At the DFT-r2SCAN level, a neutral vacancy on the selenium sublattice in cadmium mercury zinc selenide (CdHgZn2Se4) (P-42m) (supercell size: 32 atoms, reference: pure elements) (remark: doubtful: it includes the strain energy of another functional's geometry) shows a formation energy of 1.95 eV.
At the DFT-HSE06 level, a neutral vacancy on the magnesium sublattice in magnesium beryllium nitride (MgBe2N2) (P-3m1) (supercell size: 45 atoms, reference: pure elements) (remark: doubtful: it includes the strain energy of another functional's geometry) shows a formation energy of 6.47 eV.
At the PBEsol+D3(BJ) level, a neutral vacancy on the cadmium sublattice (site 1 of 4) in magnesium cadmium telluride (MgCd2Te3) (Cm) (supercell size: 36 atoms, reference: pure elements) (remark: doubtful: it includes the strain energy of another functional's geometry) shows a formation energy of 2.80 eV.
According to DFT (LDA), a neutral aluminum-on-titanium antisite in Hf2Ti2Al3 intermetallic (Cmmm) (supercell size: 28 atoms, reference: pure elements) (remark: doubtful: it includes the strain energy of another functional's geometry) has a formation energy of 0.62 eV.
At the PET-OMat-S (machine-learned potential) level, a neutral aluminum-on-indium antisite in indium aluminum antimonide (In2Al5Sb7) (Imm2) (supercell size: 28 atoms, reference: pure elements) shows a formation energy of -0.09 eV.
At the SevenNet-l3i5 (machine-learned potential) level, a neutral Sr vacancy in Sr2UCu2S5 (C2/m) (30-atom cell, from the pure elements) shows a formation energy of 3.43 eV.
At the DFT-PBEsol level, a neutral In vacancy (site 1 of 4) in IrIn5 (Pmma) (24-atom cell, In-rich) shows a formation energy of 1.21 eV.
At the PET-OMat-S (machine-learned potential) level, a neutral vacancy on the rubidium sublattice in rubidium platinum selenide (RbPt2Se3) (R-3m) (supercell size: 24 atoms, reference: pure elements) shows a formation energy of 2.26 eV.
According to optPBE-vdW, a neutral vacancy on the polonium sublattice (1-fold site) in polonium monosulfide (P1) (24-atom cell, S-rich growth conditions) (remark: doubtful: it includes the strain energy of another functional's geometry) has a formation energy of 1.15 eV.
At the DFT (LDA) level, a neutral native tin interstitial in TiTaSn4 intermetallic (I4/mcm) (supercell size: 24 atoms, reference: pure elements) (remark: doubtful: it includes the strain energy of another functional's geometry) shows a formation energy of 1.18 eV.
According to TPSS, a neutral boron-on-aluminum antisite in AlBN2 (R3m) (supercell size: 64 atoms, reference: pure elements) (remark: doubtful: it includes the strain energy of another functional's geometry) has a formation energy of 0.00 eV.
According to DFT-HSE06, a neutral molybdenum-on-nickel antisite in MoPtNi4 intermetallic (F-43m) (supercell size: 24 atoms, reference: pure elements) (remark: doubtful: it includes the strain energy of another functional's geometry) has a formation energy of 0.17 eV.
According to DFT-r2SCAN, a neutral vacancy on the gallium sublattice (next to 2 As and 2 P) in Ga2In5P6As (P1) (supercell size: 28 atoms, reference: pure elements) has a formation energy of 4.18 eV.
At the PET-OMat-S (machine-learned potential) level, a neutral As vacancy in BaCrNiAs2 (I-4m2) (25-atom cell, from the pure elements) shows a formation energy of 2.78 eV.
According to DFT-HSE06, a neutral vacancy on the sulfur sublattice in a sheet of ZrHfS2Te2 (supercell size: 36 atoms, reference: pure elements) (remark: doubtful: it includes the strain energy of another functional's geometry) has a formation energy of 3.01 eV.
At the SevenNet-0 (machine-learned potential) level, a neutral vacancy on the nitrogen sublattice (site 3 of 3) in magnesium manganese gallium nitride (Mg2MnGaN4) (Pmn2_1) (supercell size: 32 atoms, reference: pure elements) shows a formation energy of 1.32 eV.
At the DFT-HSE06 level, a neutral vacancy on the silicon sublattice in Mg2K2Si2O7 (P-31m) (supercell size: 39 atoms, reference: pure elements) (remark: doubtful: it includes the strain energy of another functional's geometry) shows a formation energy of 15.08 eV.
At the DFT-PBEsol level, a neutral vacancy on the bismuth sublattice in Bi2ScS4Br (C2/m) (supercell size: 48 atoms, reference: pure elements) (remark: doubtful: it relaxed to a cell whose proportions differ from the given one's by over 8%) shows a formation energy of 4.14 eV.
At the DFT-r2SCAN level, a neutral Ti vacancy in Ti2TaNbC4 (Pmmm) (32-atom cell, from the pure elements) shows a formation energy of 6.54 eV.
At the OFR2 level, a neutral germanium-on-palladium antisite in strontium palladium rhodium germanide (SrPdRhGe2) (I-4m2) (supercell size: 25 atoms, reference: pure elements) (remark: doubtful: it includes the strain energy of another functional's geometry) shows a formation energy of 1.41 eV.
At the DFT-HSE06 level, a neutral tantalum-on-molybdenum antisite in Ta7Mo intermetallic (R-3m) (32-atom cell, Mo-rich growth conditions) (remark: doubtful: it includes the strain energy of another functional's geometry) shows a formation energy of 0.39 eV.
At the DFT-r2SCAN level, a neutral vacancy on the titanium sublattice in zirconium titanium niobium nitride (Zr2TiNbN4) (P4mm) (supercell size: 32 atoms, reference: pure elements) (remark: doubtful) shows a formation energy of 2.33 eV.
According to PET-MAD-S 1.6 (machine-learned potential), a neutral zinc-on-bismuth antisite in Pd9ZnBi2 intermetallic (P4/mmm) (supercell size: 24 atoms, reference: pure elements) has a formation energy of -0.16 eV.
At the MACE-MPA-0 (machine-learned potential) level, a neutral Fe vacancy in MgFeRh4Al2 (P4/mmm) (32-atom cell, from the pure elements) shows a formation energy of 1.43 eV.